Calculated properties

formula	symmetry	case	functional	remark	E_form [eV]
MgZnO2	P-4m2	neutral vacant zinc site, supercell size: 32 atoms, reference: pure elements	PBEsol	-	6.13
Pt3S2Se4	C2/m	neutral Pt-on-S antisite, 27-atom cell, from the pure elements	r2SCAN+rVV10	-	1.25
zinc-blende AlAs	F-43m	neutral Al vacancy, 32-atom cell, Al-rich	PBEsol	-	4.16
Na5ReO6	C2/m	neutral vacant sodium site (site 1 of 3), supercell size: 36 atoms, reference: pure elements	PBE	-	3.83
Ga4Al2P5N	C2	neutral native aluminum interstitial, supercell size: 36 atoms, reference: pure elements	r²SCAN	-	3.38
InGa3GeO8	P1	neutral O vacancy (site 2 of 8), 26-atom cell, from the pure elements	LDA	-	4.75
NiSi	Pmmn	neutral Si vacancy, 32-atom cell, Si-rich	r2SCAN+rVV10	doubtful: it includes the strain energy of another functional's geometry	1.27
Ga2TeSe	P-3m1	neutral vacant tellurium site, supercell size: 32 atoms, reference: pure elements	PBE+D3(BJ)	doubtful	2.24
LiAlSe2	R-3m	neutral vacant selenium site, supercell size: 28 atoms, reference: pure elements	LDA	-	3.44
HfZrGeTiO8	I-4	neutral vacant germanium site, supercell size: 60 atoms, reference: pure elements	SevenNet-0 (machine-learned potential)	-	10.93
Pt2AgZn	Pmmm	neutral vacant platinum site, +1% biaxial strain in the (100) plane ({100} in the parent tetragonal cell), 32-atom supercell, referenced to the pure elements	PBE	doubtful: it includes the strain energy of another functional's geometry	1.24
SnSi5C6	P3m1	neutral Sn vacancy, 48-atom cell, from the pure elements	PBEsol	-	4.01
α-ZrSi	Pnma	neutral carbon in an interstitial position, Zr-rich limit, 32-atom supercell	PBE	-	1.73
TiSiC2	R3m	neutral vacant carbon site (next to 1 Si and 3 Ti), supercell size: 28 atoms, reference: pure elements	PBEsol	-	1.20
Nb3CN2	P-6m2	neutral N-on-C antisite, 24-atom cell, from the pure elements	WC	doubtful: it includes the strain energy of another functional's geometry	-2.56
Hf4SSe6Te	Pm	neutral vacant selenium site (site 1 of 6), supercell size: 24 atoms, reference: pure elements	LDA	doubtful: it includes the strain energy of another functional's geometry	4.02